{"compound": "the gas-phase dissociation TaCl4(OAc)⁻ → TaCl4 + OAc⁻", "method": "ωB97M-V//ωB97X-D3(BJ)", "remark": "not checked against measurements", "energy of dissociation at 0 K [eV]": 3.57}
{"compound": "gas-phase dissociation SnH(NMe2)2⁻ → SnH(NMe2)⁻ + NMe2", "method": "ωB97M-V//ωB97X-D3(BJ)", "remark": "not checked against measurements", "energy of dissociation at 0 K [eV]": 2.43}
{"compound": "the gas-phase dissociation TaCl5(py)⁻ → TaCl5⁻ + pyridine", "system": "py: pyridine", "method": "ωB97M-V//ωB97X-D3(BJ)", "remark": "not checked against measurements", "energy of dissociation at 0 K [eV]": 0.93}
{"compound": "the gas-phase dissociation AsH2(SH)⁻ → AsH2⁻ + SH", "method": "ωB97M-V//ωB97X-D3(BJ)", "remark": "not checked against measurements", "energy of dissociation at 0 K [eV]": 1.65}
{"compound": "gas-phase dissociation InBr3(NCMe)⁻ (in loosely held pieces) → InBr2(NCMe)⁻ (as loosely held pieces) + Br", "system": "NCMe: acetonitrile", "method": "ωB97M-V//ωB97X-D3(BJ)", "remark": "not checked against measurements", "energy of dissociation at 0 K [eV]": 2.20}
{"compound": "LaI3⁻(g) → LaI2(g) + I⁻(g)", "method": "ωB97M-V//ωB97X-D3(BJ)", "remark": "not checked against measurements", "energy of dissociation at 0 K [eV]": 2.81}
{"compound": "gas-phase dissociation Co(allyl)⁺ → Co⁺ + allyl", "method": "ωB97M-V//ωB97X-D3(BJ)", "remark": "not checked against measurements; spin-contaminated", "energy of dissociation at 0 K [eV]": 2.62}
{"compound": "the gas-phase dissociation MoHF3⁺ → MoHF2 + F⁺", "method": "ωB97M-V//ωB97X-D3(BJ)", "remark": "not checked against measurements", "energy of dissociation at 0 K [eV]": 13.04}
{"compound": "gas-phase dissociation SiCl2(OtBu)⁺ → SiCl2⁺ + OtBu", "method": "ωB97M-V//ωB97X-D3(BJ)", "remark": "not checked against measurements", "energy of dissociation at 0 K [eV]": 5.75}
{"compound": "gas-phase dissociation AlH2(SiMe3)⁻ → AlH2⁻ + SiMe3", "method": "ωB97M-V//ωB97X-D3(BJ)", "remark": "not checked against measurements", "energy of dissociation at 0 K [eV]": 2.43}
{"compound": "the gas-phase dissociation ReO(NH2)⁻ → ReO + NH2⁻", "method": "ωB97M-V//ωB97X-D3(BJ)", "remark": "not checked against measurements; a ground state's spin is unsure; lacks the spin-orbit correction", "energy of dissociation at 0 K [eV]": 4.82}
{"compound": "gas-phase dissociation Mo(PhEt)(CO)⁻ → Mo(PhEt)⁻ + CO", "system": "PhEt: ethylbenzene", "method": "ωB97M-V//ωB97X-D3(BJ)", "remark": "not checked against measurements", "energy of dissociation at 0 K [eV]": 2.08}
{"compound": "dissociation of gas-phase OsO2F2⁺ into OsOF2⁺ and O", "method": "ωB97M-V//ωB97X-D3(BJ)", "remark": "not checked against measurements", "energy of dissociation at 0 K [eV]": 3.76}
{"compound": "SeCl⁺ + SiH3 dissociation channel of isolated Se(SiH3)Cl⁺", "method": "ωB97M-V//ωB97X-D3(BJ)", "remark": "not checked against measurements", "energy of dissociation at 0 K [eV]": 3.41}
{"compound": "gas-phase dissociation Rh(EtCp)(CO)2⁺ → Rh(EtCp)(CO)⁺ + CO", "method": "ωB97M-V//ωB97X-D3(BJ)", "remark": "not checked against measurements; far from the other functionals", "energy of dissociation at 0 K [eV]": 1.57}
{"compound": "the gas-phase dissociation SnH3(OMe)⁺ → SnH3 + OCH3⁺ (rearranged)", "method": "ωB97M-V//ωB97X-D3(BJ)", "remark": "not checked against measurements", "energy of dissociation at 0 K [eV]": 1.26}
{"compound": "gas-phase dissociation Co(CO)2(NO)(CNMe)⁺ → Co(CO)2(CNMe) + NO⁺", "system": "CNMe: methyl isocyanide", "method": "ωB97M-V//ωB97X-D3(BJ)", "remark": "not checked against measurements; spin-contaminated", "energy of dissociation at 0 K [eV]": 4.29}
{"compound": "gas-phase dissociation 4-NCC6H4NH2⁺ → C6H6N (SMILES Nc1cc[c]cc1) + CN⁺", "system": "parent molecule: 4-aminobenzonitrile", "method": "ωB97M-V//ωB97X-D3(BJ)", "remark": "not checked against measurements", "energy of dissociation at 0 K [eV]": 11.92}
{"compound": "gas-phase dissociation Ti(NCO)(OMe)3⁺ → Ti(OMe)3⁺ + NCO", "method": "ωB97M-V//ωB97X-D3(BJ)", "remark": "not checked against measurements", "energy of dissociation at 0 K [eV]": 1.63}
{"compound": "Cl⁺ elimination from MoHCl3⁺ in vacuum to yield MoHCl2", "method": "ωB97M-V//ωB97X-D3(BJ)", "remark": "not checked against measurements", "energy of dissociation at 0 K [eV]": 7.78}
{"compound": "the gas-phase dissociation Te(NMe2)(OH)⁺ → Te(OH)⁺ + NMe2", "method": "ωB97M-V//ωB97X-D3(BJ)", "remark": "not checked against measurements", "energy of dissociation at 0 K [eV]": 3.00}
{"compound": "the gas-phase dissociation In(O)Me⁻ → InO + CH3⁻", "method": "ωB97M-V//ωB97X-D3(BJ)", "remark": "not checked against measurements", "energy of dissociation at 0 K [eV]": 2.89}
{"compound": "the gas-phase dissociation Hf(NH2)3⁺ → Hf(NH2)2 + NH2⁺", "method": "ωB97M-V//ωB97X-D3(BJ)", "remark": "not checked against measurements; the spin-orbit correction may lower a closed shell slightly too much", "energy of dissociation at 0 K [eV]": 9.60}
{"compound": "gas-phase dissociation CH2FCF3⁻ (much stretched) → CH2FCF2⁻ (as loosely held pieces) + F", "system": "parent molecule: 1,1,1,2-tetrafluoroethane", "method": "ωB97M-V//ωB97X-D3(BJ)", "remark": "not checked against measurements; the ion is at best metastable", "energy of dissociation at 0 K [eV]": 2.62}
{"compound": "gas-phase dissociation MoCl2(PMe3)⁻ → MoCl2⁻ + PMe3", "method": "ωB97M-V//ωB97X-D3(BJ)", "remark": "not checked against measurements; a ground state's spin is unsure", "energy of dissociation at 0 K [eV]": 0.30}
{"compound": "gas-phase dissociation Ru(C4H6)(CO)2⁻ → Ru(CO)2⁻ + 1,3-C4H6", "system": "ligand: butadiene", "method": "ωB97M-V//ωB97X-D3(BJ)", "remark": "not checked against measurements", "energy of dissociation at 0 K [eV]": 2.71}
{"compound": "breakup of the free negative ion CF2ClBr⁻ into CFClBr⁻ and F fragments", "method": "ωB97M-V//ωB97X-D3(BJ)", "remark": "not checked against measurements", "energy of dissociation at 0 K [eV]": 3.73}
{"compound": "dissociation of gas-phase NbO(OH)3⁺ into Nb(OH)3⁺ and O", "method": "ωB97M-V//ωB97X-D3(BJ)", "remark": "not checked against measurements", "energy of dissociation at 0 K [eV]": 3.72}
{"compound": "TaOCl3⁻(g) → TaCl3(g) + O⁻(g)", "method": "ωB97M-V//ωB97X-D3(BJ)", "remark": "not checked against measurements; a ground state's spin is unsure; spin-contaminated", "energy of dissociation at 0 K [eV]": 8.12}
{"compound": "dissociation of gas-phase LaOF⁺ into LaO⁺ and F", "method": "ωB97M-V//ωB97X-D3(BJ)", "remark": "not checked against measurements", "energy of dissociation at 0 K [eV]": 2.88}
{"compound": "gas-phase dissociation InMe3(NMe3)⁺ → InMe3 + NMe3⁺", "method": "ωB97M-V//ωB97X-D3(BJ)", "remark": "not checked against measurements", "energy of dissociation at 0 K [eV]": 1.17}
{"compound": "gas-phase dissociation MoCpCl(CO)2⁺ → MoCpCl(CO)⁺ + CO", "method": "ωB97M-V//ωB97X-D3(BJ)", "remark": "not checked against measurements; a ground state's spin is unsure", "energy of dissociation at 0 K [eV]": 1.25}